Computed values

At the rVV10 level, TiMoS2Se2 in P3m1, #156 (under uniaxial strain of +3% in the [11-20] direction) shows a cell volume per atom of 20.8 Å³ per atom.
According to PET-MAD-S 1.6 (machine-learned potential), NbWCN in Pm, #6 has a cell volume per atom of 12.9 Å³ per atom.
At the DFT-r2SCAN level, Au3TaSe4 in P-42m, #111 shows a cell volume per atom of 24.7 Å³ per atom.
At the DFT-PBEsol level, Fe4Rh5Zn in P4/mmm shows a cell volume per atom of 13.0 Å³ per atom.
At the MACE-MPA-0 (machine-learned potential) level, Bi2SiN2O2 in P-3m1 shows a cell volume per atom of 17.3 Å³ per atom.
At the DFT-PBEsol level, Au5AsS4 in P-1, #2 shows a cell volume per atom of 19.3 Å³ per atom.
At the optPBE-vdW level, Mo3S2Te4 in P3m1, #156 shows a cell volume per atom of 24.5 Å³ per atom.
According to optPBE-vdW, Ba3FeSn2O9 in P-3m1, #164 has a cell volume per atom of 14.0 Å³ per atom.